SnTiO3 (space group Amm2) was studied in r²SCAN, where its density equals 5.614 g/cm³, its mean distance to the nearest neighbour equals 1.923 Å, its lattice constant a equals 3.836 Å, its lattice constant b equals 5.648 Å, its lattice constant c equals 5.859 Å and its mean distance from the Sn site to its first shell of neighbours equals 2.181 Å. delafossite CuAlO2 (space group R-3m) (+1% uniaxial strain along [0001]) was studied in r2SCAN0, where its calculated band gap equals 4.38 eV. Be5Fe (space group F-43m) (-3% uniaxial strain along [001]) was studied in LDA, where its magnetic moment equals 0.18 μB/atom. Cu2MoBr6 (space group R-3) (on the lattice of Cu2MoCl6) was studied in rev-vdW-DF2, where its magnetic moment equals 0.22 μB/atom. Within r²SCAN, La3RuGa intermetallic (space group Fmmm, No. 69) (+3% shear strain between [001] and [100]) is found to have a density of states within about 0.2 eV of the Fermi level of 0.661 states/eV per atom, an energy relative to the unstrained cell of 0.855 meV/atom and a shear stress of 0.338 GPa. Ir4Pt6Ni2CuAu3 (space group P1, No. 1) was studied in BEEF-vdW, where its volume equals 15.3 Å³/atom. Cs5AuO2Se (space group P4/mmm) was studied in HSE, where its density equals 4.735 g/cm³, its mean distance to the nearest neighbour equals 2.742 Å, its lattice constant a equals 5.916 Å, its lattice constant c equals 9.744 Å and its mean distance from the Se site to its 12 nearest neighbours equals 3.979 Å. CrNi2Al3 (space group P4/mmm) (+2% biaxial strain in the (001) plane) was studied in BEEF-vdW (remark: not the ground state), where its magnetic moment equals 0.00 μB/atom. ordered Sr0.5Ca0.5PdO3 (space group Amm2, No. 38) (-2.4% uniaxial strain along [010], other dimensions held) was studied in PBEsol+DMFT, where its largest lasting moment of a d shell in the paramagnet equals 0.000 μB and its largest instantaneous moment of a d shell equals 1.113 μB. Fe5Co2Ni intermetallic (space group I4/mmm, No. 139) (-1% biaxial strain in the (001) plane) was studied in BEEF-vdW, where its density of states within about 0.2 eV of the Fermi level equals 0.846 states/eV per atom, its spin polarisation near the Fermi level equals -65.44 % and its largest spin moment on one atom equals 2.706 μB. Ga2TeSe (space group P3m1) was studied in rev-vdW-DF2, where its volume equals 27.7 Å³/atom. Ag9Cu intermetallic (space group C2/m, No. 12) (+2% uniaxial strain along [001]) was studied in MS-PBEl, where its density of states within about 0.2 eV of the Fermi level equals 0.245 states/eV per atom. HfTiIr2Co2Ga2 (space group P-4m2) was studied in LDA (remark: doubtful: it relaxed to a cell whose proportions differ from the given one's by over 8%), where its magnetic moment equals 0.00 μB/atom. ordered Ba2AuSb0.5P0.5 (space group P2/m, No. 10) was studied in GGA-PBEsol, where its bulk modulus equals 21 GPa. Mg2CuScS4 (magnesium copper scandium sulfide) (space group I-42m, No. 121) was studied in r²SCAN, where its electron effective mass equals 1.00 m_e. La2Mo2C3 (lanthanum molybdenum carbide) (space group C2/m, No. 12) (-1.5% biaxial strain in the (100) plane) was studied in PBEsol+DMFT, where its largest lasting moment of a d shell in the paramagnet equals 0.054 μB, its largest instantaneous moment of a d shell equals 1.733 μB and its mass enhancement of the quasiparticles equals 1.052.